| Crystal | Symmetry | Case | Method | Result |
|---|---|---|---|---|
| PtTe | No. 166 | point defect Ca_Pt, 3.85% Ca doping | LDA | density of electronic states g(E) within roughly 0.4 eV on either side of the Fermi level 0.485 states/eV per atom |
| Sr2TaNb4CO8 | C2 | far pair | GGA-PBEsol | density of electronic states g(E) within roughly 0.4 eV on either side of the Fermi level 0.202 states/eV per atom |
| UNi2Si2 | Fmmm | Ga substituting for Si, 1 in 12 | r²SCAN | density of electronic states g(E) within roughly 0.4 eV on either side of the Fermi level 0.684 states/eV per atom; degree of spin polarisation around E_F -0.27 %; total spin magnetic moment of the cell 0.205 μ_B; maximum site-projected spin moment 2.197 μ_B |
| NiSi2 | Fm-3m | Re substituting for Ni, 1 in 8 | r2SCAN+rVV10 | density of electronic states g(E) within roughly 0.4 eV on either side of the Fermi level 0.239 states/eV per atom |
| D022 TaAl3 | I4/mmm | In substituting for Al (site 2 of 2), 1 in 27 | HSE | density of electronic states g(E) within roughly 0.4 eV on either side of the Fermi level 0.129 states/eV per atom |
| Y3InO | No. 221 | - | r²SCAN | density of electronic states g(E) within roughly 0.4 eV on either side of the Fermi level 0.619 states/eV per atom |
| TiCoNi2 | P4/mmm | - | GGA-PBEsol | density of electronic states g(E) within roughly 0.4 eV on either side of the Fermi level 0.806 states/eV per atom; degree of spin polarisation around E_F -36.20 %; maximum site-projected spin moment 0.535 μ_B |
| Hf4TaSe10 | No. 164 | - | r²SCAN | density of electronic states g(E) within roughly 0.4 eV on either side of the Fermi level 0.185 states/eV per atom |
| NiHg4 | Im-3m | neutral Hg-on-Ni antisite, 25-atom cell | r²SCAN | density of electronic states g(E) within roughly 0.4 eV on either side of the Fermi level 0.286 states/eV per atom |
| Pd7ZnAs2Te2 | No. 139 | - | vdW-DF-C09 | density of electronic states g(E) within roughly 0.4 eV on either side of the Fermi level 0.407 states/eV per atom |
| NbTi2SnS8 | No. 5 | point defect Zr_Ti (site 1 of 2), 1 of 8 replaced | r2SCAN+D3(BJ) | density of electronic states g(E) within roughly 0.4 eV on either side of the Fermi level 0.320 states/eV per atom |
| PdAuSn4 | No. 123 | point defect Sb_Sn, 1 of 16 replaced | r2SCAN+D3(BJ) | density of electronic states g(E) within roughly 0.4 eV on either side of the Fermi level 0.410 states/eV per atom |
| In4N3P | No. 156 | neutral point defect V_In (site 4 of 4), 32-atom supercell | HSE | density of electronic states g(E) within roughly 0.4 eV on either side of the Fermi level 0.184 states/eV per atom |
| MnGa12 | Im-3 | - | GGA-PBEsol | density of electronic states g(E) within roughly 0.4 eV on either side of the Fermi level 0.356 states/eV per atom; degree of spin polarisation around E_F 0.84 %; maximum site-projected spin moment 0.589 μ_B |
| La2Ag3InAl4 | P-4m2 | Cd substituting for Ag (5-fold site), 1 in 12 | GGA-PBEsol | density of electronic states g(E) within roughly 0.4 eV on either side of the Fermi level 0.455 states/eV per atom |
| Ca8As5Se | No. 82 | neutral point defect As_i, 28-atom supercell | BLYP | density of electronic states g(E) within roughly 0.4 eV on either side of the Fermi level 0.248 states/eV per atom |
| Co2AlSi2 | P-3m1 | Sn substituting for Al, 1 in 9 | MS-B86bl | density of electronic states g(E) within roughly 0.4 eV on either side of the Fermi level 0.316 states/eV per atom |
| Sr2YS3 | No. 164 | neutral point defect Xe_i, 24-atom supercell | r2SCAN+SOC | density of electronic states g(E) within roughly 0.4 eV on either side of the Fermi level 0.242 states/eV per atom |
| MgAl2 | No. 70 | point defect Ge_Al (next to 8 Al and 4 Mg), 1 of 16 replaced | GGA-PBEsol | density of electronic states g(E) within roughly 0.4 eV on either side of the Fermi level 0.421 states/eV per atom |
| Mo5CuAl2 | P-4m2 | neutral Cu vacancy, 32-atom cell | r2SCAN+SOC | density of electronic states g(E) within roughly 0.4 eV on either side of the Fermi level 0.580 states/eV per atom |
| NbRh2Cu | No. 123 | neutral point defect B_i, 32-atom supercell | GAM | density of electronic states g(E) within roughly 0.4 eV on either side of the Fermi level 0.667 states/eV per atom |
| Sn3Si8C3 | No. 8 | point defect Bi_Sn (site 2 of 3), 1 of 9 replaced | GGA-PBEsol | density of electronic states g(E) within roughly 0.4 eV on either side of the Fermi level 0.207 states/eV per atom |
| L21 HfCu2Al | - | neutral point defect V_Al, 32-atom supercell | GAM | density of electronic states g(E) within roughly 0.4 eV on either side of the Fermi level 0.329 states/eV per atom |
| Ir2Ni | I4/mmm | - | GGA-PBEsol | density of electronic states g(E) within roughly 0.4 eV on either side of the Fermi level 1.277 states/eV per atom |
| Au3Sn3Bi | No. 148 | - | TM | density of electronic states g(E) within roughly 0.4 eV on either side of the Fermi level 0.422 states/eV per atom |
| ZrMoTiSe3Te3 | No. 8 | - | SCAN+rVV10 | density of electronic states g(E) within roughly 0.4 eV on either side of the Fermi level 0.570 states/eV per atom |
| Mg2Al3B10 | No. 191 | point defect Ga_Al (site 1 of 2), 16.7% Ga doping | HSE | density of electronic states g(E) within roughly 0.4 eV on either side of the Fermi level 0.086 states/eV per atom |
| YCuAl | No. 189 | neutral point defect V_Cu (next to 6 Al and 3 Y), 27-atom supercell | MGGAC | density of electronic states g(E) within roughly 0.4 eV on either side of the Fermi level 0.500 states/eV per atom |
| NbWMo2Si8 | No. 139 | neutral point defect Si_Mo, 24-atom supercell | r2SCAN-L | density of electronic states g(E) within roughly 0.4 eV on either side of the Fermi level 0.278 states/eV per atom |
| W4C3 | No. 139 | point defect P_C (site 2 of 2), 1 of 15 replaced | GGA-PBEsol | density of electronic states g(E) within roughly 0.4 eV on either side of the Fermi level 0.427 states/eV per atom |
| Sr5Pb3F | No. 69 | - | HSE | density of electronic states g(E) within roughly 0.4 eV on either side of the Fermi level 0.499 states/eV per atom |
| ordered LaP0.8Sb0.2 | No. 12 | neutral point defect V_La (next to 6 P), 30-atom supercell | HSE12s | density of electronic states g(E) within roughly 0.4 eV on either side of the Fermi level 0.436 states/eV per atom |